Calculations on the reaction Ru(CH3C(O)CHC(CH2)O)(acac)(CO)2* → Ru(acac)(CO)2* + CH3C(O)CHC(CH2)O* on Ru(0001) (acac: acetylacetonate) with r2SCAN+rVV10//rev-vdW-DF2 (remark: this method puts whole depositions too far uphill) yield a reaction energy for separately adsorbed reactants and products of -0.58 eV.
With r2SCAN+rVV10, we obtain for the reaction Mo(MeCp)(CO)2(NO) → Mo(MeCp)(CO)2(NO)* (between the inhibitors; Mo(MeCp)(CO)2(NO) = dicarbonyl(methylcyclopentadienyl)(nitrosyl)molybdenum) at a full inhibitor layer of butanethiol (bound by BuSH → C4H9S* + ½ H2; 5.9 per nm²), less one molecule per cell, on clean (110) facet of Mo (1.54 nm² cell) (remark: not checked against measurements; other bonds change too; the inhibitors move aside, over an unknown barrier) a ΔE_rxn (separated reactants → adsorbed products) of -2.01 eV.
With rev-vdW-DF2, we obtain for SiO* + * → O* + Si* on Rh(111), with * a surface site (remark: not checked against measurements) a reaction energy for separately adsorbed reactants and products of 0.31 eV.
Calculations on the reaction HfCp2Me2 → Hf(C5H5)2Me* + Me* (HfCp2Me2 = bis(cyclopentadienyl)dimethylhafnium) on clean (110) facet of W (1.13 nm² cell) with r2SCAN+rVV10 (remark: not checked against measurements) yield a ΔE_rxn (separated reactants → adsorbed products) of -3.23 eV.
Calculations on the etch step (*Si)SiCl3 → *SiCl + SiCl2(g) (SiCl2 leaving; once the site has reacted with 2 HCl) on Si(111) with one Cl bonded to every outermost Si atom (1.15 nm² cell) with HSE06-D3(BJ)//r2SCAN+rVV10 with a ωB97M-V cluster correction (remark: r2SCAN+rVV10 missed its lab check on desorption; includes the strain of a crowded layer) yield a net reaction energy after product desorption of 0.23 eV and a desorption energy of the gaseous reaction product of 0.38 eV.
With r2SCAN+rVV10, we obtain for the reaction MoOF4 → MoOF3* + F* at a full inhibitor layer of butanethiol (bound by BuSH → C4H9S* + ½ H2; 5.6 per nm²) on bare TiN(100) (1.78 nm² cell) (remark: not checked against measurements; other bonds change too; the inhibitors move aside, over an unknown barrier; the reference layer relaxed to a lower form) a ΔE_rxn (separated reactants → adsorbed products) of -1.83 eV.
Calculations on the reaction Si3H8* + Br* → SiH3SiH2SiH2* + HBr* on Si-terminated NbSi2(10-12) with r2SCAN+rVV10//rev-vdW-DF2 (remark: not checked against measurements) yield a reaction energy for separately adsorbed reactants and products of 1.05 eV.
With rev-vdW-DF2//r2SCAN+rVV10, we obtain for the reaction Mo(CO)6 → Mo(CO)5* + CO at a full inhibitor layer of HCOOH (bound by HCOOH + NH2* → CHO2* + NH3; 4.3 per nm²) on amorphous Si3N4 with surface densities of 4.3 NH2 and 4.3 NH per nm² (1.16 nm² cell) (remark: not checked against measurements; its edge-sharing tetrahedra may be unusually reactive; one patch of a glass that a learned potential made; the separated products may be too high; the slab has a lower form) an overall reaction energy, separated reactants to separated products of 0.87 eV.
Calculations on the elementary step CH2OH* + * → CH2* + OH* on Ir(211) with rev-vdW-DF2 (remark: not checked against measurements) yield a reaction energy for separately adsorbed reactants and products of -0.84 eV.
Calculations on the ligand transfer F* + SiCl4 → Cl* + SiFCl3, which hands Cl to the added Al atom (originally bonded to 5 F) on α-AlF3(01-12) + 1 AlF3 (1.92 nm² cell) with ωB97M-V//r2SCAN+rVV10 (remark: not checked against measurements; the product has a lower form) yield an overall reaction energy, separated reactants to separated products of 0.68 eV and a desorption energy of the gaseous reaction product of 1.13 eV.